DFT results

GaLaSe2 in P2_1
functional: DFT-PBEsol
calculated lowest direct bandgap: 0.660 eV

CsKSe in F-43m, on the lattice of CsKS
functional: DD-RSH-CAM
calculated lowest direct bandgap: 4.506 eV

Cu2HfS3 in P2_1/m
functional: hybrid DFT (HSE06)
calculated lowest direct bandgap: 1.435 eV

BaCa2P2 in P-3m1
functional: revM11
calculated lowest direct bandgap: 7.023 eV

ordered Cd0.4Hg0.2Zn0.4Se in R3m, on the lattice of Cd2HgZn2S5
functional: hybrid DFT (HSE06)
calculated lowest direct bandgap: 1.347 eV

Hf3SnO8 in P2
functional: hybrid DFT (HSE06)
calculated lowest direct bandgap: 5.630 eV

ordered LuAl0.5In0.5O3 in P2_1/c
functional: DFT-PBEsol
calculated lowest direct bandgap: 3.878 eV

CaMg2S3 in Immm
functional: DFT (r2SCAN)
calculated lowest direct bandgap: 3.831 eV